First-principles data

Ru monomer on Ta(110) with a quarter of the first-layer atoms replaced by Cr
functional: GGA-PBEsol
remark: the added element's arrangement is assumed
shortest adatom–Ta bond length at the saddle point of the hop with the lowest activation energy: 2.34 angstrom
transition-state height above the clean surface's topmost atom, for the lowest-barrier hop: 1.77 angstrom
Bader charge at the saddle point for the most favorable hop: -0.75 e
adatom spin moment magnitude (Hirshfeld) at the lowest-barrier hopping saddle point: 0.01 μB